DFT results

According to DFT-r2SCAN, a Sr$_{2}$GaSi$_{3}$(100) slab (Pmm2, No. 25) (outermost layer SrSi$_{2}$, subsurface SrGaSi and, on the other side, outermost layer SrGaSi, subsurface SrSi$_{2}$) has a mean specific surface energy of 0.59 J/m^2 and a mean tensile surface stress averaged over in-plane directions of 0.9 N/m.
At the DFT-r2SCAN level, the (110) surface of BeGeAsP (Cc) (ending in Be over P and, on the other side, ending in As over Be) shows a mean specific surface energy of 1.21 J/m^2 and a mean tensile surface stress averaged over in-plane directions of 1.4 N/m.
At the DFT-r2SCAN level, a Sc$_{3}$Si$_{5}$(010) slab (Fdd2, No. 43) (outermost layer ScSi, subsurface Si and, on the other side, outermost layer Si, subsurface ScSi) shows a mean specific surface energy of 1.25 J/m^2 and a mean tensile surface stress averaged over in-plane directions of 0.9 N/m.
At the DFT-r2SCAN level, a CaSc$_{2}$TiO$_{6}$(11$\bar{2}$0) slab (R3, No. 146) (outermost layer O, subsurface O and O and, on the other side, outermost layer 2 O, subsurface O) shows a mean specific surface energy of 1.24 J/m^2, an energy of occupied surface states above the valence band maximum of 0.18 eV and a mean tensile surface stress averaged over in-plane directions of 1.6 N/m.
At the DFT-r2SCAN level, an YRu$_{4}$B$_{4}$(101) slab (I4$_{1}$/acd, No. 142) (outermost layer Ru, subsurface B and, on the other side, outermost layer Ru, subsurface B and YB) shows a mean specific surface energy of 2.47 J/m^2 and a mean tensile surface stress averaged over in-plane directions of 1.2 N/m.
According to DFT-r2SCAN, a Ta$_{3}$Cr$_{3}$C(111) slab (Fd$\bar{3}$m, No. 227) (outermost layer 3 Cr, subsurface 3 Ta and, on the other side, outermost layer 3 Ta, subsurface CrC$_{3}$) has a mean specific surface energy of 3.06 J/m^2 and a mean tensile surface stress averaged over in-plane directions of 3.0 N/m.
According to DFT-r2SCAN, a half-Heusler MgNiBi(111) slab (F$\bar{4}$3m, No. 216) (outermost layer Bi, subsurface Ni and, on the other side, outermost layer Mg, subsurface Ni) has a mean specific surface energy of 0.90 J/m^2 and a mean tensile surface stress averaged over in-plane directions of 0.0 N/m.
At the DFT-r2SCAN level, a FeNi$_{7}$(110) slab (Fm$\bar{3}$m, No. 225) (outermost layer FeNi$_{3}$, subsurface 4 Ni and, on the other side, outermost layer 4 Ni, subsurface FeNi$_{3}$) shows a mean specific surface energy of 2.54 J/m^2 and a mean tensile surface stress averaged over in-plane directions of 1.6 N/m.
At the DFT-r2SCAN level, a TaNb$_{2}$Ir(001) slab (P4$_{2}$/mmc, No. 131) (outermost layer a half-occupied layer of Ta, subsurface Nb$_{2}$Ir) shows a mean specific surface energy of 2.92 J/m^2 and a mean tensile surface stress averaged over in-plane directions of 3.2 N/m.
According to r2SCAN+rVV10, an ordered Mg$_{0.75}$Zn$_{0.25}$Se(211) slab (P$\bar{4}$3m, No. 215) (outermost layer a half-occupied layer of Mg$_{2}$Se$_{2}$, subsurface MgZnSe$_{2}$) has a mean specific surface energy of 0.79 J/m^2, an energy of occupied surface states above the valence band maximum of 0.45 eV and a mean tensile surface stress averaged over in-plane directions of 0.3 N/m.
At the DFT-r2SCAN level, an ordered W$_{0.5}$Mo$_{0.5}$O$_{3}$(100) slab (Amm2, No. 38) (outermost layer a half-occupied layer of O, subsurface MoO$_{2}$ and, on the other side, outermost layer a half-occupied layer of O, subsurface WO$_{2}$) shows a mean specific surface energy of 0.86 J/m^2 and a mean tensile surface stress averaged over in-plane directions of 4.2 N/m.
At the DFT-r2SCAN level, a B20 manganese monosilicide(111) slab (outermost layer a half-occupied layer of Si, subsurface Mn and, on the other side, outermost layer a half-occupied layer of Si, subsurface 3 Mn) shows a mean specific surface energy of 2.07 J/m^2 and a mean tensile surface stress averaged over in-plane directions of 0.8 N/m.
At the DFT-r2SCAN level, an Er$_{2}$Pd$_{2}$In(110) slab (P4/mbm, No. 127) (outermost layer Er, subsurface 2 In and, on the other side, outermost layer Pd, subsurface Er$_{2}$Pd$_{2}$) shows a mean specific surface energy of 1.37 J/m^2 and a mean tensile surface stress averaged over in-plane directions of 1.1 N/m.
At the DFT-r2SCAN level, a CuAlSeS(011) slab (I2$_{1}$2$_{1}$2$_{1}$, No. 24) (outermost layer Se, subsurface Al and, on the other side, outermost layer Cu, subsurface S) shows a mean specific surface energy of 0.55 J/m^2 and a mean tensile surface stress averaged over in-plane directions of -0.2 N/m.
At the DFT-r2SCAN level, a Ho$_{3}$CrB$_{7}$(010) slab (Cmcm, No. 63) (outermost layer 2 B, subsurface Ho and, on the other side, outermost layer 2 B, subsurface 2 Ho) shows a mean specific surface energy of 2.04 J/m^2 and a mean tensile surface stress averaged over in-plane directions of 3.2 N/m.
According to DFT-r2SCAN, a Li$_{2}$LaTa$_{2}$O$_{7}$(101) slab (I4/mmm, No. 139) (outermost layer Li, subsurface O and, on the other side, outermost layer O, subsurface La) has a mean specific surface energy of 1.10 J/m^2 and a mean tensile surface stress averaged over in-plane directions of 0.5 N/m.
At the DFT-r2SCAN level, an Y$_{3}$Mg$_{3}$RhCuZn(10$\bar{1}$0) slab (P$\bar{6}$, No. 174) (outermost layer Zn, subsurface Y and, on the other side, outermost layer Mg, subsurface MgCu) shows a mean specific surface energy of 1.10 J/m^2 and a mean tensile surface stress averaged over in-plane directions of 0.7 N/m.
According to DFT-r2SCAN, a Ba$_{3}$Sn$_{5}$(001) slab (Cmcm, No. 63) (outermost layer a half-occupied layer of Sn, subsurface 2 Ba and, on the other side, outermost layer a half-occupied layer of Sn, subsurface BaSn$_{3}$) has a mean specific surface energy of 0.60 J/m^2 and a mean tensile surface stress averaged over in-plane directions of 0.5 N/m.
At the DFT-r2SCAN level, a CeRhSi$_{3}$(101) slab (I4mm, No. 107) (outermost layer Si, subsurface Si and Rh and, on the other side, outermost layer Ce, subsurface Si) shows a mean specific surface energy of 1.52 J/m^2 and a mean tensile surface stress averaged over in-plane directions of 1.2 N/m.
According to DFT-r2SCAN, a BaNiCo$_{3}$O$_{8}$(01$\bar{1}$2) slab (R$\bar{3}$m, No. 166) (outermost layer 2 O, subsurface BaNiCo and, on the other side, outermost layer 2 O, subsurface 2 Co) has a mean specific surface energy of 1.03 J/m^2 and a mean tensile surface stress averaged over in-plane directions of 1.3 N/m.
According to r2SCAN+rVV10, a ZnSnSbAs(01$\bar{1}$2) slab (R3m, No. 160) (outermost layer As, subsurface Sb and, on the other side, outermost layer Zn, subsurface Sn) has a mean specific surface energy of 0.75 J/m^2 and a mean tensile surface stress averaged over in-plane directions of 0.6 N/m.
At the DFT-r2SCAN level, a MgBe$_{2}$Se$_{3}$(33$\bar{1}$) slab (Cc, No. 9) (outermost layer Se, subsurface MgBe$_{2}$Se) shows a mean specific surface energy of 0.50 J/m^2, an onset of empty surface states below the bulk CB edge of 0.12 eV and a mean tensile surface stress averaged over in-plane directions of 0.3 N/m.
According to DFT-r2SCAN, a Bi$_{3}$RhO$_{7}$(001) slab (C222$_{1}$, No. 20) (outermost layer 2 O, subsurface BiRh and, on the other side, outermost layer Bi$_{2}$O$_{3}$, subsurface 2 O) has a mean specific surface energy of 0.65 J/m^2 and a mean tensile surface stress averaged over in-plane directions of 0.7 N/m.
At the DFT-r2SCAN level, a CoGa$_{3}$(100) slab (P4$_{2}$/mnm, No. 136) (outermost layer 2 Ga, subsurface CoGa$_{2}$ and, on the other side, outermost layer CoGa$_{2}$, subsurface CoGa$_{2}$) shows a mean specific surface energy of 1.33 J/m^2 and a mean tensile surface stress averaged over in-plane directions of 1.7 N/m.